Simulation summary

crystal & space group & case & functional & remark & electron affinity χ [eV] \\
\hline
W2MoS4Te2 & - & neutral S vacancy (site 4 of 4) in a sheet, 27-atom cell & DFT-r2SCAN & doubtful & 3.8 \\
GaAlAsSb(11$\bar{2}$0) surface & R3m & thickness t = 8.4 Å & DFT-HSE06 & - & 3.9 \\
LaTaN$_{2}$O(010) surface & Pbcm & thickness t = 5.6 Å & DFT-PBEsol & - & 2.3 \\
AsSe$_{2}$ & C2/m & 2D sheet, 5L & rVV10 & - & 4.7 \\
Mg$_{2}$Cd$_{3}$S$_{4}$Se(11$\bar{2}$0) surface & R3m & thickness t = 4.1 Å & MS-PBEl & - & 3.3 \\
Cs$_{2}$SeF$_{4}$Cl$_{2}$(101) surface & I4/m & thickness t = 17.4 Å & DFT (LDA) & - & 3.3 \\
BeGeSb$_{2}$(110) surface & I$\bar{4}$2d & thickness t = 8.2 Å & MS-B86bl & - & 4.5 \\
Ga$_{5}$N$_{2}$P$_{3}$(100) surface & Imm2 & thickness t = 5.4 Å & DFT-r2SCAN & - & 4.4 \\